Simulation summary

Formula  Space group  Case  Functional  Remark  Result  measured
chromium(IV) oxide  Pnma, no. 62  sulfur-on-oxygen substitution (site 2 of 2), 12.5% S substitution  r2SCAN  -  density of states within about 0.4 eV of the Fermi level 0.343 states/eV per atom; spin polarisation near the Fermi level 90.58 %; largest spin moment on one atom 2.415 μB  -
Mg6VFeO8  P4/mmm, no. 123  neutral vanadium on the magnesium site (site 3 of 3), 32-atom supercell  LDA  -  density of states within about 0.4 eV of the Fermi level 0.316 states/eV per atom; spin polarisation near the Fermi level -2.35 %; net spin moment of the cell 15.13 μB; largest spin moment on one atom 3.293 μB  -
Pd4Au4Ag  I4/mmm, no. 139  (100)-oriented surface, 12.7 Å thick layer  PET-MAD-S 1.6 (machine-learned potential)  -  surface energy 1.44 J/m2  -
La4YSe5  I4/mmm  Te substituting for Se (next to 6 La), 1 in 25  r2SCAN  -  substitution energy 1.11 eV  -
SrTl2O2  R-3m, no. 166  two-dimensional crystal, 1 layer thick  HSE06+D3  -  ionization energy 5.62 eV  -
Pd9NiSn2  P4/mmm, no. 123  -  PET-OMat-S (machine-learned potential)  not the ground state  bulk modulus 151 GPa  -
MgRh2Si  Fm-3m, no. 225  (110)-oriented surface, 10.5 Å thick layer  MVS  doubtful  density of states within about 0.2 eV of the Fermi level 0.312 states/eV per atom  -
FeHgO  C2/m, no. 12  (100)-oriented surface, 4.3 Å thick layer  HSE06  doubtful: it includes the strain energy of another functional's geometry  surface energy 0.34 J/m2  -
K2YBiS4  P2/m, no. 10  -  HISS+SOC  -  calculated widest gap near the Fermi level 2.495 eV; calculated gap between filled and empty levels 2.495 eV  -
wurtzite-derived zinc titanium nitride  -  (010)-oriented surface, 9.7 Å thick layer  r²SCAN+rVV10  -  ionization energy 4.64 eV  -
MgY4Zn2Al  R-3m, no. 166  (10-10)-oriented surface, 7.3 Å thick layer  HSE06  -  calculated band gap 0.00 eV  -
YNiIn  P-62m, no. 189  -  r2SCAN  -  formation energy -0.57 eV/atom  -
ScRhCoIn  F-43m, no. 216  (110)-oriented surface, 6.6 Å thick layer  r²SCAN+rVV10  -  surface energy 1.97 J/m2  -
ordered Nb2W2.5Mo0.5  P4/mmm, no. 123  (110)-oriented surface, 9.0 Å thick layer  r²SCAN+SOC  doubtful: it includes the strain energy of another functional's geometry  surface energy 2.98 J/m2  -
MoSi2-type Au2Al  I4/mmm, no. 139  (101)-oriented surface, 6.2 Å thick layer  MS0  -  calculated band gap 0.00 eV  bulk Au2Al (phase not stated): band gap 0 eV (metallic, no gap)
Y2ScGa6  P-31m  neutral Sc vacancy, 54-atom cell  PBEsol  -  density of states within about 0.4 eV of the Fermi level 0.449 states/eV per atom  -
Au5Cu  P-62m, no. 189  (10-10)-oriented surface, 8.5 Å thick layer  r2SCAN  -  work function 5.00 eV  -
Ba4SrCaO6  C2/m, no. 12  -  PBEsol  doubtful: two programs disagree under PBEsol  formation energy -2.69 eV/atom  -
ordered Al0.5Ga0.5NbO4  Cm, no. 8  -  MGGAC  -  calculated band gap 4.19 eV  -
Mg2Au4AgAl  R-3m, no. 166  (11-20)-oriented surface, 11.4 Å thick layer  PET-MAD-S 1.6 (machine-learned potential)  -  surface energy 0.94 J/m2  -
CrCo2  Cmcm, no. 63  -  TM  -  density of states within about 0.2 eV of the Fermi level 1.123 states/eV per atom  -
ordered Cd0.5Zn0.5O  Pna21, no. 33  (100)-oriented surface, 11.8 Å thick layer  r²SCAN+rVV10  -  calculated smallest direct gap 0.677 eV  -
AgAuAl2O4  P-6m2, no. 187  (11-20)-oriented surface, 4.3 Å thick layer  HSE12s  -  ionization energy 5.07 eV  -
Y3RhPd2In2Sn  Amm2, no. 38  (010)-oriented surface, 19.7 Å thick layer  HSE06  -  calculated band gap 0.00 eV  -
Mn6CN2  P-31m, no. 162  (11-20)-oriented surface, 7.1 Å thick layer  r2SCAN  -  density of states within about 0.2 eV of the Fermi level 0.363 states/eV per atom; spin polarisation near the Fermi level 4.28 %; largest spin moment on one atom 3.476 μB  -
V4WRu  P4/mmm, no. 123  (110)-oriented surface, 8.4 Å thick layer  HSE06  -  work function 4.79 eV  -
Co2AlSi2  P-3m1, no. 164  palladium-on-cobalt substitution, 1 of 12 replaced  OFR2  doubtful: it includes the strain energy of another functional's geometry  substitution energy 0.48 eV  -
CsCl-type ruthenium monosilicide  Pm-3m, no. 221  antimony-on-ruthenium substitution, 1 of 16 replaced  WC  doubtful: it includes the strain energy of another functional's geometry  substitution energy 6.11 eV  -
Be3Cd2Zn2Se7  Cm, no. 8  tellurium-on-selenium substitution (site 2 of 7), 1 of 21 replaced  TPSSh  -  calculated widest gap near the Fermi level 2.054 eV; calculated gap between filled and empty levels 2.054 eV  -
Ba6Au3Cu9Zn2As10  P1, no. 1  middle dopant–dopant configuration  PBEsol  doubtful  interaction energy of the pair (negative for attraction) 0.275 eV  -
β-Mn-type Mo3Al2C  -  germanium-on-carbon substitution, 1 of 4 replaced  HSE06  doubtful: it includes the strain energy of another functional's geometry  substitution energy 1.79 eV  -
beta-trigermanium tetranitride  P63/m, no. 176  (10-10)-oriented surface, 13.9 Å thick layer  TM  -  ionization energy 6.93 eV  -